LC-ωPBE-D3(BJ)/SMD//B3LYP-D4 with no outer waters and a literature proton hydration energy gives the aqueous equilibrium [Ru(OH)(H2O)5]²⁺ ⇌ [Ru(OH)2(H2O)4]⁺ + H⁺ (remark: the same calculation in ωB97M-V/SMD missed its lab check; the method's mean absolute error on like measurements is 4.1 log units) a pKa (25 °C) of 1.4.
ωB97M-V/SMD//B3LYP-D4 with no outer waters and a literature proton hydration energy predicts that the aqueous equilibrium [Ru(NH2OH)(H2O)5]³⁺ ⇌ [Ru(NH2OH)(OH)(H2O)4]²⁺ + H⁺ (ligand, in any protonation state: hydroxylamine) (remark: this method missed its lab check; the method's mean absolute error on like measurements is 4.1 log units) has a pKa (25 °C) of -6.4 and a standard reaction Gibbs energy at 25 °C of -36.6 kJ/mol.
LC-ωPBE-D3(BJ)/SMD//B3LYP-D4 with no outer waters and a literature proton hydration energy gives the aqueous equilibrium [Al(C2H6O7P2)(H2O)5]⁺ ⇌ [Al(C2H5O7P2)(H2O)4] + H2O + H⁺ (ligand, in any protonation state: 1-hydroxyethane-1,1-diphosphonate) (remark: the same calculation in ωB97M-V/SMD missed its lab check; the method's mean absolute error on like measurements is 4.1 log units) a pKa (25 °C) of -1.2.
PBE0-D3(BJ)/SMD//B3LYP-D4 with no outer waters and a literature proton hydration energy predicts that the protolytic equilibrium [Ti(C₄H₄O₆)(OH)₂(H₂O)₂] ⇌ H⁺ + [Ti(C₄H₃O₆)(OH)₂(H₂O)]⁻ + H₂O in aqueous medium (ligand, in any protonation state: L-tartrate) (remark: the same calculation in ωB97M-V/SMD missed its lab check; the method's mean absolute error on like measurements is 4.1 log units) has a pKa (25 °C) of 1.6.
LC-ωPBE-D3(BJ)/SMD//B3LYP-D4 with no outer waters and a literature proton hydration energy predicts that the aqueous equilibrium [Fe(C2H9N2)(OH)(H2O)4]³⁺ ⇌ [Fe(C2H8N2)(OH)(H2O)3]²⁺ + H2O + H⁺ (ligand, in any protonation state: ethylenediamine) (remark: the same calculation in ωB97M-V/SMD missed its lab check; the method's mean absolute error on like measurements is 4.1 log units) has a pKa (25 °C) of -1.6.
ωB97M-V/SMD//B3LYP-D4 with 12 explicit outer waters predicts that [TaO(OH)₄(H₂O)]⁻ = [TaO(OH)₅]²⁻ + H⁺ (aqueous) (remark: this method missed its lab check; the method's mean absolute error on like measurements is 1.6 log units) has a pKa (25 °C) of 8.9 and a standard reaction Gibbs energy at 25 °C of 50.8 kJ/mol.
r2SCAN-D4/SMD//B3LYP-D4 with 12 explicit outer waters gives [Cr(NH₃)₃(H₂O)₃]³⁺(aq) ⇌ [Cr(NH₃)₃(OH)(H₂O)₂]²⁺(aq) + H⁺(aq) (remark: the same calculation in ωB97M-V/SMD missed its lab check; the method's mean absolute error on like measurements is 2.6 log units) a pKa (25 °C) of 0.1.
LC-ωPBE-D3(BJ)/SMD//B3LYP-D4 with no outer waters and a literature proton hydration energy predicts that the acid dissociation [Ga(C₄H₄O₆)(H₂O)₄]⁺(aq) ⇌ [Ga(C₄H₃O₆)(H₂O)₃](aq) + H₂O + H⁺(aq) (ligand, in any protonation state: L-tartrate) (remark: the same calculation in ωB97M-V/SMD missed its lab check; the method's mean absolute error on like measurements is 4.1 log units) has a pKa (25 °C) of 0.5.
LC-ωPBE-D3(BJ)/SMD//B3LYP-D4 with no outer waters and a literature proton hydration energy predicts that the aqueous equilibrium [CaF(H2O)7]⁺ ⇌ [CaF(OH)(H2O)6] + H⁺ (remark: the same calculation in ωB97M-V/SMD missed its lab check; the method's mean absolute error on like measurements is 4.1 log units) has a pKa (25 °C) of 18.3.
r2SCAN-D4/SMD//B3LYP-D4 with no outer waters and a literature proton hydration energy predicts that the dissociation of [Y(OH)(H₂O)₇]²⁺ into [Y(OH)₂(H₂O)₅]⁺, H₂O and H⁺ in water (remark: the same calculation in ωB97M-V/SMD missed its lab check; the method's mean absolute error on like measurements is 4.0 log units) has a pKa (25 °C) of 9.6.
PBE0-D3(BJ)/SMD//B3LYP-D4 with 12 explicit outer waters gives the acid dissociation [WOF₄(H₂O)] ⇌ [WOF₄(OH)]⁻ + H⁺ in water (remark: the same calculation in ωB97M-V/SMD missed its lab check; the method's mean absolute error on like measurements is 2.2 log units) a pKa (25 °C) of -4.4.
ωB97M-V/SMD//B3LYP-D4 with 12 explicit outer waters predicts that the reaction [Co(C₃H₄N₂)(H₂O)₅]²⁺ ⇌ [Co(C₃H₄N₂)(OH)(H₂O)₄]⁺ + H⁺ in aqueous solution (ligand, in any protonation state: pyrazole) (remark: this method missed its lab check; the method's mean absolute error on like measurements is 1.6 log units) has a pKa (25 °C) of 8.6 and a standard reaction Gibbs energy at 25 °C of 49.1 kJ/mol.